DFT results

According to PBE, ordered Sn₀.₅Ge₀.₅Te [R3̄m, No. 166] (remark: doubtful: the gap is so narrow that the bands may be inverted) has a mean electron mass of 0.10 electron masses.

According to r²SCAN+D3(BJ)-ATM, Bi₄Te₂Se [R3̄m, No. 166] (remark: doubtful: it includes the strain energy of another functional's geometry) has an energy of formation of -0.2 eV per atom.

At the PBE+D3(BJ) level, ordered Sb₂Se₀.₅Te₂.₅ [P1, No. 1] (-0.5% biaxial strain in the (010) plane) (remark: doubtful: it relaxed to a cell whose proportions differ from the given one's by over 8%) shows a volume of 30 Å³ per atom.

According to PET-OMat-S (machine-learned potential), NbTa2MoS8 [P-6m2] (remark: doubtful: it includes the strain energy of another functional's geometry) has an energy of formation of -1.0 eV per atom.

At the HSE06@PBE level, an atomically thin sheet of PbCl₂ shows a calculated band gap of 4.0 eV.

At the MACE-MPA-0 (machine-learned potential) level, SnSrHf₂O₆ [P4/mmm, No. 123] shows a shear modulus (Hill average) of 74.96 GPa, a Young's modulus (Hill average) of 195.6 GPa, an elastic constant C11 of 324.3 GPa, an elastic constant C12 of 89.64 GPa, an elastic constant C13 of 87.66 GPa and an elastic constant C33 of 325.4 GPa.

At the r2SCAN level, NbZrV2Si4 [Pmm2] (at 8 GPa) shows a lattice constant a of 3.518 Å, a lattice constant b of 7.088 Å, a lattice constant c of 4.630 Å, a density of 5.729 g/cm³, a mean distance to the nearest neighbour of 2.486 Å and a shortest distance from Si to its first shell of neighbours of 2.413 Å.

At the PET-MAD-S 1.6 (machine-learned potential) level, LiMg2Sn [Cm] (+4.5% shear strain between [100] and [010]) (remark: doubtful: it relaxed to a cell whose proportions differ from the given one's by over 8%) shows an energy relative to the unstrained cell of 1.712 meV/atom and a shear stress of 0.566 GPa.